{"formula": "gas-phase dissociative electron attachment e⁻ + Ru(allyl)(CO)3 → Ru(CO)3⁻ + allyl", "xc": "r2SCAN-D4//ωB97X-D3(BJ)", "remark": "not checked against measurements", "thermochemical threshold energy at 0 K [eV]": 0.52}
{"formula": "an adlayer of atomic F on Si/Ti-terminated C54-TiSi2(131) (axes a < b < c)", "case": "1.11 nm² cell", "xc": "rev-vdW-DF2", "remark": "not checked against measurements", "mean formation energy per adsorbate (12.7 per nm², against F2(g)) [eV]": -3.86}